Simulation summary

Compound, Space group, Functional, Average DOS within approximately ±0.4 eV of the Fermi level [states/eV per atom]
TaNb3C4, C2/m, GGA-PBEsol, 0.351